First-principles data

| formula | symmetry | functional | paramagnet's gap by DMFT [eV] | largest instantaneous local moment along one axis by DMFT [μB] | paramagnet's largest lasting local moment along one axis by DMFT [μB] |
|---|---|---|---|---|---|
| Mn5Ga | Cmmm, no. 65 | r²SCAN+DMFT at 600 K with a fixed double counting, paramagnetic | 0.0 | 3.43 | 3.10 |